Simulation summary

Formula  Space group  System  Functional  Remark  Magnetic moment [μB/atom]
YFeGe2  R-3m, No. 166  -  LDA  not the ground state  0.00
MnFe3Co2(0 1 0) surface  Cmmm, No. 65  17.9 Å thin film  PBEsol  -  2.12